Calculated properties

We ran DFT (r2SCAN) on LaAu2Ga (P63/mmc) and found that its Au NQCC (absolute value) is 94.5 MHz and its highest zero-field quadrupole resonance frequency of the Au nuclei is 47.3 MHz.

We ran DFT (r2SCAN) on Hf2Zr3Sb3 (P63/mcm) and found that its spin wave stiffness parameter D_sw is 554 meV Å² and its exchange stiffness A is 1.6 pJ/m.